Calculated properties

When CrMn2Si in #225 is calculated with HISS (remark: doubtful), the calculated minimum direct band gap is 0.561 eV. When Ga4SeS3 in #8 is calculated with r2SCAN+D3(BJ), the enthalpy of formation is -0.79 eV per atom. When a Ni substitutional on Pd in TiPd2 in #139 (1/18 substitution) is calculated with r2SCAN, the density of states within about 0.4 eV of the Fermi energy is 0.611 states/eV per atom. We ran vdW-DF3-opt2 on a neutral Si-on-Hf antisite in HfGeSi2O8 in #71 (48-atom cell, μi = μi(pure element)) (remark: doubtful: it includes the strain energy of another functional's geometry) and found that its formation energy is 1.58 eV. When a neutral Sc-on-Ni antisite in ScCo2NiC in #123 (30-atom cell, μi = μi(pure element)) is calculated with PET-OMat-S (machine-learned potential), the formation energy is 0.38 eV. When Ba substituting for Rb in RbTlS in R3m (1 in 12) is calculated with HSE06, the cell parameter a is 4.493 Å, the unit cell dimension c is 18.60 Å, the average bond length at the dopant site (3 nearest neighbors) is 2.987 Å and the relative change in volume per atom is 2.601 %. When a neutral missing N atom (site 2 of 4) in Ga5Al3N4P4 in #6 (32-atom cell, μi = μi(pure element)) is calculated with PBEsol, the formation energy is 2.27 eV. When a Sb substitutional on Si (next to 6 Si) in GeSi7 in #166 (1/28 substitution) is calculated with r2SCAN, the cell parameter a is 4.899 Å, the unit cell dimension c is 25.48 Å, the average bond length at the dopant site (6 nearest neighbors) is 2.687 Å and the relative change in volume per atom is 2.399 %. When Hf4GeC2Bi in #187 is calculated with r2SCAN, the density of states within about 0.4 eV of the Fermi energy is 0.397 states/eV per atom. When the neutral Cl self-interstitial in FrIBrCl in #160 (32-atom cell, μi = μi(pure element)) is calculated with HSE06, the formation energy is 0.91 eV. When an isolated sheet of MnS6F2 in #12 (2-layer-thick film) is calculated with rVV10 (remark: not the ground state), the magnetic moment is 0.56 μB per atom. When V2AgGa in P21/m is calculated with r2SCAN+D3(BJ), the enthalpy of formation is -0.01 eV per atom.